Computed values

gas-phase ion-pair formation e⁻ + Mo(EtCp)H2 → MoH2⁺ (rearranged) + EtCp⁻ + e⁻ | ωB97M-V//ωB97X-D3(BJ) (remark: not checked against measurements) | thermodynamic threshold energy at 0 K: 8.83 eV
the gas-phase dissociative ionization e⁻ + SiCl2(OMe) → SiCl2⁺ + OCH3 + 2 e⁻ | CCSD(T)//ωB97X-D3(BJ) (remark: not checked against measurements) | thermodynamic threshold energy at 0 K: 12.69 eV
the gas-phase dissociative ionization e⁻ + NiCl2(SMe2) → NiCl(SMe2) + Cl⁺ + 2 e⁻ | PBE0-D3(BJ)//ωB97X-D3(BJ) (remark: not checked against measurements; the double hybrid and the other functionals disagree) | thermodynamic threshold energy at 0 K: 16.22 eV
gas-phase ion-pair formation e⁻ + SeCl(OiPr) → SeCl⁻ + OiPr⁺ (rearranged) + e⁻ | CCSD(T)//ωB97X-D3(BJ) (remark: not checked against measurements) | thermodynamic threshold energy at 0 K: 5.73 eV
electron-impact fragmentation of Mo(C4H6)(CO)4 gas into the anion Mo(C4H6)(CO)3⁻ and the cation CO⁺, ligand: butadiene | B2GP-PLYP-D3(BJ)//ωB97X-D3(BJ) (remark: not checked against measurements) | thermodynamic threshold energy at 0 K: 13.75 eV
the gas-phase ion-pair formation e⁻ + ZnMe(NC4H8) → Zn(NC4H8)⁺ + CH3⁻ + e⁻, ligand: pyrrolidino | PBE0-D3(BJ)//ωB97X-D3(BJ) (remark: not checked against measurements) | thermodynamic threshold energy at 0 K: 10.08 eV
gas-phase dissociative electron attachment e⁻ + AlCl3(NMe3) → AlCl3⁻ + NMe3 | r2SCAN-D4//ωB97X-D3(BJ) (remark: not checked against measurements) | thermodynamic threshold energy at 0 K: 0.38 eV
the gas-phase dissociative ionization e⁻ + TiCpF2 → TiF2⁺ + Cp + 2 e⁻ | B2GP-PLYP-D3(BJ)//ωB97X-D3(BJ) (remark: not checked against measurements) | thermodynamic threshold energy at 0 K: 12.10 eV
PH3⁺ + W⁻ ion-pair channel in gas-phase electron–W(PH3) collisions | CCSD(T)//ωB97X-D3(BJ) (remark: not checked against measurements; includes a large, rough spin-orbit shift; a ground state's spin is unsure; the neutral has a lower form) | thermodynamic threshold energy at 0 K: 9.58 eV
gas-phase dissociative ionization e⁻ + TaCl3(NEtMe) → TaCl2(NEtMe)⁺ + Cl + 2 e⁻ | B2GP-PLYP-D3(BJ)//ωB97X-D3(BJ) (remark: not checked against measurements) | thermodynamic threshold energy at 0 K: 11.02 eV
gas-phase dissociative ionization e⁻ + Al(nBu)Cl2 → Al(nBu)Cl + Cl⁺ + 2 e⁻ | PBE0-D3(BJ)//ωB97X-D3(BJ) (remark: not checked against measurements) | thermodynamic threshold energy at 0 K: 17.97 eV
the gas-phase dissociative electron attachment e⁻ + PH2(NHMe) → PH2⁻ + NHMe | CCSD(T)//ωB97X-D3(BJ) (remark: not checked against measurements) | thermodynamic threshold energy at 0 K: 1.81 eV